Computed values

| compound | symmetry | case | functional | remark | result |
|---|---|---|---|---|---|
| Sr2Rh3Sn | R-3m | neutral Sn-on-Rh antisite, 24-atom cell | DFT (r2SCAN) | - | density of states within about 0.4 eV of the Fermi energy 0.508 states/eV per atom |
| ScTiIrNi | F-43m | (110) surface, 8.8 Å film | DFT-PBEsol | - | density of states within about 0.2 eV of the Fermi energy 0.822 states/eV per atom |
| BaLaNi2As2 | P-3m1, trigonal | - | vdW-DF-C09 | - | density of states within about 0.2 eV of the Fermi energy 0.499 states/eV per atom |
| Pd5Ni | P4/mmm, tetragonal | - | PBEsol+SOC | - | density of states within about 0.2 eV of the Fermi energy 1.772 states/eV per atom; highest spin moment of any atom 0.880 μB; maximum absolute site-resolved orbital moment m_orb 0.081 μB |
| Ga4Al2In2TeSe3S4 | Cm, monoclinic | - | PET-OMat-S+D3(BJ) (machine-learned potential) | - | average volume per atom 24.7 Å³ per atom |
| Pt5Ni3Si8 | Pm, monoclinic | Vac(Si)[0] (site 6 of 8), 32-atom supercell, elemental reference states | r²SCAN+SOC | doubtful: it includes the strain energy of another functional's geometry | defect formation energy 0.77 eV |
| Sr2Na4SeS3 | Cm | - | DFT-PBEsol | - | formation energy per atom -1.49 eV atom⁻¹ |
| La6Ag2Zn (10-10) surface | P-3m1, trigonal | 14.1 Å thick film | r²SCAN+rVV10 | doubtful | density of states within about 0.2 eV of the Fermi energy 1.036 states/eV per atom |